First-principles data

Q: What does PBEsol+SOC + Landauer transport give for the Al impurity in a Σ7 [-111](321) symmetric tilt boundary of FCC Ir (substituting for Ir, 3.62 solute atoms per nm²) (remark: the same calculation in r2SCAN missed its lab check on pure metals' clean boundaries; the solute changed the boundary's structure; may not be converged)?
A: The ΔRA relative to the clean boundary is 0.11 fΩ m², the specific resistance is 0.853 fΩ m², the average electron reflection coefficient is 62.0 % and the G/A (Landauer) is 0.7266 ×10¹⁵ S/m².